Computed values

pristine Ru(0001) compared to a-SiO2 with a surface OH density of 4.1 per nm², initial uptake of (2,4-dimethylpentadienyl)(ethylcyclopentadienyl)ruthenium after the inhibitor 3-hexyne (100 Pa; a full layer wherever it stays), precursor at 10 Pa by transition-state theory on r²SCAN+rVV10 (no better than guessing on published processes) (remark: this method missed its lab check on sticking probabilities; first steps on ideal surfaces, not a film's selectivity; one patch of a glass that a learned potential made; the limits are for a further step that takes 1 s or no time; the slab has a lower form; this approach missed its lab check on selectivity; uptake on Ru(0001) is rough; uptake on SiO2 is rough) → lower limit of log_10[R_uptake(Ru(0001))/R_uptake(SiO2)] at 150 °C -21.3, upper estimate of log10 of the uptake rate on Ru(0001) relative to SiO2 at 150 °C -13.6